Calculated properties

[rev-vdW-DF2//r²SCAN+rVV10] H-passivated Si(001)-(2×1) with nonrebonded SB step edges, reaction SiH4(g) + H* → SiH3* + H2(g) (exchange with a surface group; the molecule's Si atom gives one of its own H atoms to the leaving group, and takes the surface's) at a surface Si atom at a step's edge, 4.73 nm² supercell (remark: not checked against measurements): binding energy before reaction (negative if bound) = -0.19 eV, reaction energy with both reactants and products at infinite separation = -0.04 eV, product-complex energy relative to the separated reactants (products adsorbed, not yet desorbed) = -0.08 eV, product desorption energy = 0.04 eV
[r²SCAN+rVV10] hydroxylated (101) face of α-cristobalite (SiO2) bearing 4.9 Q³ silanols per nm², etch step (*O)2SiF2 + HCOOH(g) → (*O)SiF2(OCHO) + *OH (HCOOH breaking the Si-O back bond; once the site has reacted with 1 HF), cell area 1.63 nm² (remark: not checked against measurements): binding energy of the reactant to the surface (negative if bound) = -0.67 eV, ΔE (separated reactants → product) = 0.00 eV, ΔEr for the best of the sites examined (separated reactants to product) = -0.10 eV
[HSE06-D3(BJ)//r²SCAN+rVV10] hydroxylated wurtzite ZnO(0001), with 5.6 bridging OH per nm², reaction O-H* + SiH3(NiPr2) → O-SiH3* + HNiPr2 (first ligand exchange), 1.08 nm² cell (remark: not checked against measurements; other bonds change too; the polar slab has an unscreened field): binding energy before reaction (negative if bound) = -1.58 eV
[r²SCAN+rVV10] clean Ge(001)-2×1, strained by +1.5% in its plane, reaction PH3(g) → PH2* + H* (dissociative adsorption) at the two atoms of one dimer (bare Ge and bare Ge), 2.64 nm² cell (remark: not checked against measurements): binding energy before reaction (negative if bound) = -1.04 eV, reaction energy ΔE, separated reactants → product = -1.58 eV